Calculated properties

DFT (LDA) run on Sn2CdZnO6 (R3, #146) (remark: doubtful: it includes the strain energy of another functional's geometry) finished: formation enthalpy = -1.78 eV atom⁻¹